Simulation summary

With r²SCAN+rVV10, we obtain for BiSb₃S₄TeSe [No. 8] (remark: doubtful: it includes the strain energy of another functional's geometry) a BiSb₃S₄Te₂–BiSb₃S₄Se₂ mixing energy (Cm endmembers as reference) of 1.786 meV per atom.